## Sr₃ZrNb₂O₉ (space group P3̄m1)
r²SCAN results
remark: doubtful: the cell and its end members may not have kept one structure
mixing energy relative to SrNbO₃ and SrZrO₃ in the Pm3̄m structure: 12.27 meV per atom

## Pb₂NiWO₆ (space group Fm3̄m)
r²SCAN results
largest local magnetic moment (spin contribution): 1.700 μB

## Mg₂CdZnO₄ (space group Pmm2), V_Zn⁰ defect, 32-atom supercell
GGA-PBEsol results
remark: doubtful: the moment doesn't fit the electron count, so bands are partly filled on this k-mesh
net spin magnetization integrated over the cell: 0.839 μB
largest local magnetic moment (spin contribution): 0.124 μB

## InGa₃P₂As₂ (space group Pm)
r²SCAN results
B_0: 74 GPa

## TiGeSi (001) (space group C2/c), 10.9-Å-thick slab
GGA-PBE results
avg. NN distance r_NN: 2.565 Å
geometric slab thickness excluding atomic radii: 9.140 Å
shortest interatomic distance: 2.476 Å

## Ga5AlN4P2 (space group Cm)
GGA-PBE results
calculated gap between the highest occupied and lowest unoccupied levels: 0.000 eV

## rhombohedral CrBr₃, two-dimensional crystal, layer count 2
r²SCAN results
largest local magnetic moment (spin contribution): 3.044 μB

## Ta₂O₅ (100) (space group Cmmm), 9.7-Å-thick slab
GGA-PBEsol results
conduction band minimum below the vacuum level: 3.99 eV
observed: Ta2O5 (phase not stated): electron affinity = 3.3 eV

## MgSnN₂ (space group R3m), V_N⁰ defect (next to 1 Mg and 3 Sn), 28-atom supercell
r²SCAN results
average outward relaxation of the first-neighbor shell around the defect: -0.013 Å
greatest distance moved by any host atom: 0.121 Å

## SnPtS₄ (space group P2/m)
PET-OMat-S+D3(BJ) (machine-learned potential) results
volume per atom: 19.8 Å3/atom

## KNaLi6Pb2O8 (space group P1), neutral Pb vacancy (site 1 of 2), 36-atom cell
PBEsol+D3 results
net spin magnetization integrated over the cell: 4 μB
largest local magnetic moment (spin contribution): 0.483 μB

## orthorhombic MgGeN₂ (100) (space group Pna2₁), 8.2-Å-thick slab
WC results
valence band maximum below the vacuum level: 4.62 eV